Calculated properties

monoclinic ordered Ge0.5Si0.5O2 in C2
functional: r2SCAN
remark: doubtful
directionally averaged hole effective mass (harmonic mean): 4.227 m0